## R-3 MnTiO3(0001) on Fm-3m PbSe(111)
r²SCAN+rVV10 with HSE06 band edges results
E_v(MnTiO3) - E_v(PbSe): -1.57 eV
E_c(MnTiO3) - E_c(PbSe): 1.47 eV

## WB2(0001) deposited on Au(110), fit 4
r²SCAN+rVV10 results
W_sep: 3.70 J m⁻²
shortest interatomic distance across the interface: 2.71 Å
contact potential difference Φ(WB2) − Φ(Au): -0.258 eV

## Au(111) deposited on AlP(110), fit 3
r²SCAN+rVV10 results
remark: this method failed a lab check: work of separation
W_sep: 1.47 J m⁻²

## SrCaSn(101) on a BaSe(100) substrate
r²SCAN+rVV10 with HSE06 band edges results
E_v(SrCaSn) - E_v(BaSe): 2.32 eV
E_c(SrCaSn) - E_c(BaSe): 0.267 eV

## K2MgH4(001) deposited on Si(110), fit 4
r²SCAN+rVV10 results
W_sep: 0.259 J m⁻²
shortest interatomic distance across the interface: 3.36 Å
interface dipole potential: -1.42 eV

## orthorhombic Sc-Co-Cu-Sn compound Sc2CoCuSn2 [No. 26]
DFT (r2SCAN) results
G-modulus: 45 GPa
elastic modulus: 117 GPa

## Fm-3m Cu(110) on Pnna SnWO4(010)
r²SCAN+rVV10 results
remark: this method failed a lab check: work of separation
W_sep: 0.779 J m⁻²

## Pr2O2Se(0001) contacted by Ta2Se3(10-1)
r²SCAN+rVV10 with HSE06 band edges results
remark: this method failed a lab check: a barrier's change between two metals on one substrate; 4f levels left out
n-type barrier height: 1.22 eV
p-type barrier height: 1.78 eV

## NbSe2(0001) deposited on Bi2Se3(0001)
r²SCAN+rVV10 results
shortest interatomic distance across the interface: 3.47 Å
interface dipole potential: 0.138 eV

## R-3m NaLuS2(0001) on P63/mmc MoSe2(0001)
r²SCAN+rVV10 with HSE06 band edges results
E_v(NaLuS2) - E_v(MoSe2): 0.868 eV
E_c(NaLuS2) - E_c(MoSe2): 2.71 eV

## NiTe2(0001) deposited on SrGa2Te4(010)
r²SCAN+rVV10 results
shortest interatomic distance across the interface: 3.26 Å
interface dipole potential: 0.804 eV

## MgTe2O5(110) deposited on WSe2(0001)
r²SCAN+rVV10 results
W_sep: 0.273 J m⁻²
shortest interatomic distance across the interface: 3.11 Å
interface dipole potential: 0.307 eV

## NiAl(110) deposited on MnAl(001)
r²SCAN+rVV10 results
W_sep: 3.24 J m⁻²
shortest interatomic distance across the interface: 2.40 Å
contact potential difference Φ(NiAl) − Φ(MnAl): 1.03 eV

## Fdd2 PdF4(010) on P63mc BeO(10-10)
r²SCAN+rVV10 with HSE06 band edges results
E_v(PdF4) - E_v(BeO): -0.740 eV
E_c(PdF4) - E_c(BeO): -7.38 eV

## MnF2(110) on a ZnF2(110) substrate
r²SCAN+rVV10 with HSE06 band edges results
E_v(MnF2) - E_v(ZnF2): 2.14 eV
E_c(MnF2) - E_c(ZnF2): 0.808 eV

## In(101) deposited on TaB2(10-11)
r²SCAN+rVV10 results
W_sep: 1.62 J m⁻²
shortest interatomic distance across the interface: 2.44 Å
contact potential difference Φ(In) − Φ(TaB2): -0.490 eV